Computed values

crystal & symmetry & case & functional & remark & result \\
\hline
CsOsTeO$_6$ & No. 74 & - & DFT-r2SCAN & - & m$_e$* 1.20 m₀ \\
Ni$_3$VSe$_3$S & No. 160 & - & DFT-r2SCAN & - & average nickel spin moment with its induced spin polarisation included 0.96 Bohr magnetons \\
langasite-type STGS & - & - & DFT-r2SCAN & - & unsigned quadrupole coupling constant (QCC) of Ga 25.3 MHz; maximum gallium nuclear quadrupole resonance (NQR) frequency 12.6 MHz; V$_{zz}$ at the Ta nucleus -11.2 ×10²¹ V/m²; Ta quadrupolar asymmetry parameter η$_Q$ 0.00; unsigned quadrupole coupling constant (QCC) of Ta 858 MHz; maximum tantalum nuclear quadrupole resonance (NQR) frequency 184 MHz \\
Y2Co2Ge2C & C2/m & - & DFT-r2SCAN & - & mean Y Bader volume 14.9 Å^3; mean Co Bader volume 13.5 Å^3; mean Ge Bader volume 21.2 Å^3; mean C Bader volume 13.1 Å^3 \\
TiFePtAl & No. 216 & - & DFT-r2SCAN & - & unsigned on-site spin magnetic moment (Fe, w/ SOC) 1.97 Bohr magnetons \\
RuBi$_4$I$_2$ & No. 87 & - & r²SCAN+rVV10 & - & V$_{zz}$ at the Ru nucleus -3.27 ×10²¹ V/m²; Ru quadrupolar asymmetry parameter η$_Q$ 0.00; unsigned quadrupole coupling constant (QCC) of Ru 36.3 MHz; maximum ruthenium nuclear quadrupole resonance (NQR) frequency 10.9 MHz; V$_{zz}$ at the I nucleus 33.1 ×10²¹ V/m²; I quadrupolar asymmetry parameter η$_Q$ 0.60 \\
MgRuPtGa & No. 216 & - & DFT-r2SCAN & - & E$_{form}$ -0.55 eV atom⁻¹ \\
C13H11N & Pc & - & r²SCAN+rVV10 & - & m$_e$* 4.20 m₀ \\
Sc$_3$AgC & No. 74 & - & DFT-r2SCAN & - & lightness in the CIE L*a*b* color space 74; CIE 1976 a* coordinate -3; CIE 1976 b* coordinate 2; chroma (C*$_{ab}$) 4 \\
Ca$_5$Cu$_2$Zn & No. 140 & - & DFT-r2SCAN & - & real part of the dielectric function at 633 nm -11; imaginary part of the dielectric constant at a wavelength of 633 nm 8.7 \\
CuMg$_2$AlSe$_4$ & No. 121 & - & r²SCAN shifted to the HSE06 gap & - & ordinary refractive index at 589 nm 2.40; refractive index along the c axis at 589 nm 2.34 \\
Th6RuSn2 & P-62m & 99Ru Mössbauer spectrum & DFT-r2SCAN & - & Ru isomer shift relative to Ru metal 0.13 mm/s; signed quadrupole coupling constant (QCC) of Ru 0.54 mm/s; V$_{zz}$ at the Ru nucleus 6.93 ×10²¹ V/m²; Ru quadrupolar asymmetry parameter η$_Q$ 0.00 \\
ordered Mg$_{1.5}$Zn$_{2.5}$Ga & No. 15 & - & DFT-r2SCAN & - & Bader partial charge averaged over Mg sites 1.47 e; Bader partial charge averaged over Zn sites -0.71 e; Bader partial charge averaged over Ga sites -0.42 e \\
FeNi$_{2}$O$_{6}$Sn & No. 146 & - & r²SCAN+U & - & occupation n_5p per Sn atom 0.9; centre of gravity of the occupied Sn 5p states with respect to the Fermi energy -4.82 eV; occupation n_2p per O atom 5.1; centre of gravity of the occupied O 2p states with respect to the Fermi energy -3.39 eV \\
Sr2NiRuIn4 & Amm2 & - & DFT-r2SCAN & - & V$_{zz}$ at the Ni nucleus 2.07 ×10²¹ V/m²; Ni quadrupolar asymmetry parameter η$_Q$ 0.79; unsigned quadrupole coupling constant (QCC) of Ni 8.09 MHz; maximum nickel nuclear quadrupole resonance (NQR) frequency 4.45 MHz; V$_{zz}$ at the Ru nucleus -4.16 ×10²¹ V/m²; Ru quadrupolar asymmetry parameter η$_Q$ 0.64 \\
BiSc$_4$Te$_2$Se & No. 10 & - & DFT-r2SCAN & - & interband contribution to ε$_2$ at 0.5 eV 18; interband contribution to ε$_2$ at 0.75 eV 19; interband contribution to ε$_2$ at 1 eV 18; interband contribution to ε$_2$ at 1.25 eV 12; interband contribution to ε$_2$ at 1.5 eV 11; interband contribution to ε$_2$ at 2 eV 7.9 \\
C$_{13}$H$_{23}$BrO & No. 4 & - & r²SCAN+rVV10 & - & E$_{form}$ -0.20 eV atom⁻¹ \\
NiPdZn$_4$ & No. 12 & - & DFT-r2SCAN & metallic, and in good metals electrons carry most of the heat & Pugh's ratio B/G 3.19; longitudinal sound velocity v$_L$ 4.70 km s⁻¹; sound velocity v$_T$ (shear mode) 2.21 km s⁻¹; mean sound speed 2.49 km s⁻¹; θ$_D$ 314 K; minimum lattice thermal conductivity κ$_{min}$ 0.91 W m-1 K-1 \\
BaRh$_2$Ga$_3$ & No. 63 & - & DFT-r2SCAN & - & mean interband ε″ (800–2500 nm) 39 \\
CuPt$_2$Se$_4$ & No. 227 & - & DFT-r2SCAN & - & interband contribution to ε$_2$ at 0.5 eV 22; interband contribution to ε$_2$ at 0.75 eV 13; interband contribution to ε$_2$ at 1 eV 4.9; interband contribution to ε$_2$ at 1.25 eV 8.9; interband contribution to ε$_2$ at 1.5 eV 12; interband contribution to ε$_2$ at 2 eV 14 \\
InRuO4 & P2/c & - & DFT-r2SCAN & - & bulk modulus B$_0$ 188 GPa \\
SrPtGeSi$_2$ & No. 107 & - & DFT-r2SCAN & - & density of electronic states at ε$_F$ 0.29 per eV per atom \\
beta-copper tetraborate & - & - & DFT-r2SCAN & - & separation of the two highest valence bands in the VBM spin channel 0.04 eV \\
CoCuP & No. 129 & - & DFT-r2SCAN & - & unsigned quadrupole coupling constant (QCC) of Cu 16.2 MHz; maximum copper nuclear quadrupole resonance (NQR) frequency 8.08 MHz; V$_{zz}$ at the P nucleus -3.49 ×10²¹ V/m²; P quadrupolar asymmetry parameter η$_Q$ 0.00 \\